Calculated properties

With PBE+U, we obtain for CaDy2Cr2O7 (space group I4/mmm) a formation energy per atom of -3.13 eV atom⁻¹.